Calculated properties

When the (010) surface of Sn3SiGe2C6 (Cm) (15.3 Å film) is calculated with PBEsol (remark: doubtful: it includes the strain energy of another functional's geometry), the γ_surf is 1.98 J/m².
We ran PET-MAD-S 1.6 (machine-learned potential) on the (11-20) surface of InGa2As3 (P3m1) (4.1 Å film) and found that its γ_surf is 0.49 J/m².
Experimentally, TiC (Fm-3m) has a mean surface energy of 1.19 J/m² (polycrystal). We ran PBE on a (0001) slab of TiC (#194) (film 12.9 angstroms in thickness) and found that its γ_surf is 1.72 J/m².
We ran MACE-MPA-0 (machine-learned potential) on a (100) slab of MoAs2 (#12) (film 11.9 angstroms in thickness) and found that its γ_surf is 1.38 J/m².
We ran AM05 on a (001) slab of C54 TiSi2 (film 12.7 angstroms in thickness) (remark: doubtful: it includes the strain energy of another functional's geometry) and found that its γ_surf is 2.21 J/m².
We ran PET-OMat-S (machine-learned potential) on a (010) slab of GaAlAs2 (#8) (film 6.0 angstroms in thickness) and found that its γ_surf is 0.67 J/m².
We ran r2SCAN on a (001) slab of Au2AgSn (#63) (film 12.3 angstroms in thickness) (remark: doubtful: it includes the strain energy of another functional's geometry) and found that its γ_surf is 0.52 J/m².
We ran PBEsol on a (010) slab of Sr2CN2Cl2 (#12) (film 10.6 angstroms in thickness) and found that its γ_surf is 0.45 J/m².
We ran PET-MAD-S 1.6 (machine-learned potential) on a (11-20) slab of HfTiH4 (#166) (film 9.9 angstroms in thickness) and found that its γ_surf is 1.77 J/m².
We ran PBE on a (001) slab of B1 InN (film 9.3 angstroms in thickness) (remark: doubtful: it includes the strain energy of another functional's geometry) and found that its γ_surf is 0.67 J/m².
We ran SevenNet-0 (machine-learned potential) on a (110) slab of Si2CGe (#122) (film 5.3 angstroms in thickness) and found that its γ_surf is 0.85 J/m².
When a (110) slab of SnSiO4 (#20) (film 15.8 angstroms in thickness) is calculated with SevenNet-0 (machine-learned potential), the γ_surf is 0.50 J/m².
When a (110) slab of Sc2InN3 (#139) (film 9.2 angstroms in thickness) is calculated with PBE, the γ_surf is 0.95 J/m².
When a (110) slab of Ni2Cu3 (#139) (film 7.0 angstroms in thickness) is calculated with MEAM (force field), the γ_surf is 1.53 J/m².
We ran PET-MAD-S 1.6 (machine-learned potential) on a (101) slab of φ-AgIn2 (#140) (film 6.5 angstroms in thickness) and found that its γ_surf is 0.58 J/m².
We ran PET-OMat-S (machine-learned potential) on a (11-20) slab of InAlBi2 (#166) (film 8.5 angstroms in thickness) and found that its γ_surf is 0.33 J/m².
We ran AM05 on the (100) surface of HfTiO4 (P-421m) (9.4 Å film) (remark: doubtful: it includes the strain energy of another functional's geometry) and found that its γ_surf is 0.97 J/m².
We ran PET-MAD-S 1.6 (machine-learned potential) on a (010) slab of MoPt2 (#71) (film 3.9 angstroms in thickness) and found that its γ_surf is 2.61 J/m².
When a (10-10) slab of Ag2F (#164) (film 7.5 angstroms in thickness) is calculated with MS2 (remark: doubtful: it includes the strain energy of another functional's geometry), the γ_surf is 0.79 J/m².
Measurements on Ag (Fm-3m) find a mean surface energy of 1.13 J/m² (solid-vapor interface). We ran PBEsol on the (0001) surface of hcp Ag (P63/mmc) (9.5 Å film) and found that its γ_surf is 0.99 J/m².
We ran MACE-MPA-0 (machine-learned potential) on a (11-20) slab of InGaAl2N4 (#156) (film 4.9 angstroms in thickness) and found that its γ_surf is 1.61 J/m².
When a (100) slab of Fe2CoNi (#44) (film 3.7 angstroms in thickness) is calculated with MEAM (force field), the γ_surf is 2.23 J/m².
When a (110) slab of NaGe2N3 (#36) (film 10.1 angstroms in thickness) is calculated with PBE, the γ_surf is 1.04 J/m².
We ran EAM (force field) on a (100) slab of Fe4Co (#12) (film 10.4 angstroms in thickness) and found that its γ_surf is 1.65 J/m².
Experimentally, ZrO2 (amorphous) has a mean surface energy of 0.7 J/m² (surface enthalpy, derived from experimental data). When a (001) slab of anatase-type ZrO2 (film 13.3 angstroms in thickness) is calculated with optB88-vdW, the γ_surf is 1.35 J/m².
We ran LDA on a (101) slab of Bi2O2Se (#139) (film 7.3 angstroms in thickness) and found that its γ_surf is 0.60 J/m².
We ran LDA on a (010) slab of CsK4 (#12) (film 7.4 angstroms in thickness) and found that its γ_surf is 0.12 J/m².
We ran PBE on a (010) slab of β-PtI2 (#14) (film 8.5 angstroms in thickness) (remark: doubtful: it includes the strain energy of another functional's geometry) and found that its γ_surf is 0.32 J/m².
When a (100) slab of NbO2 (#12) (film 6.2 angstroms in thickness) is calculated with PBE, the γ_surf is 1.17 J/m².
When the (11-20) surface of InAlO3 (R3c) (10.3 Å film) is calculated with SevenNet-l3i5 (machine-learned potential), the γ_surf is 1.19 J/m².
When the (010) surface of AlGa5P6 (Cm) (17.5 Å film) is calculated with PBEsol (remark: doubtful: it includes the strain energy of another functional's geometry), the γ_surf is 0.89 J/m².
We ran PET-OMat-S (machine-learned potential) on a (110) slab of CoPd2Ni (#47) (film 8.5 angstroms in thickness) and found that its γ_surf is 1.52 J/m².